* BaPm<sub>2</sub>F<sub>8</sub> [C2/m, No. 12]: hybrid DFT (HSE06) (remark: 4f levels left out) calculated least direct gap 9.24 eV
* Sr<sub>2</sub>Au<sub>5</sub>Ga<sub>4</sub> [Fmmm, No. 69]: DFT (r2SCAN) plasma frequency 4.38 eV, rms Fermi velocity 6.44 ×10⁵ m/s, resistivity times mean free path 17.8 ×10⁻¹⁶ Ω m², lowest plasma frequency 3.48 eV, highest plasma frequency 5.35 eV, resistivity times mean free path along best axis 13.1 ×10⁻¹⁶ Ω m²
* Ag<sub>3</sub>Zn<sub>3</sub>Al<sub>2</sub> [C2/m, No. 12]: DFT (r2SCAN) colour CIELAB (L*) 87, colour CIELAB (a*) -1, colour CIELAB (b*) -2, colour CIELAB (C*) 2
* CsNdCr<sub>2</sub>O<sub>8</sub> [P2/c, No. 13]: DFT (r2SCAN) hole mass (along c) 4.7 m_e, hole mass (normal to the bc plane) 39 m_e, hole mass (along b) 44 m_e
* Ca<sub>2</sub>Ni<sub>3</sub>AlSi<sub>4</sub> [P-4m2, No. 115]: DFT (r2SCAN) energy of formation -0.60 eV per atom
* Ti5NbC3 [C2/m]: DFT (r2SCAN) interband ε2 (3 eV) 14, interband ε2 (5 eV) 8.3
* URu2Si2 [I4/mmm, #139]: DFT (r2SCAN) sizes of spin moments (with spin-orbit coupling, U) 2.08 μB, net spin moment (with spin-orbit coupling) 2.11 μB per formula unit
* Ca<sub>3</sub>AgO<sub>4</sub> [Pm-3m, No. 221]: DFT (r2SCAN) mean Bader charge (Ag) 0.77 e, mean Bader charge (Ca) 1.54 e, mean Bader charge (O) -1.35 e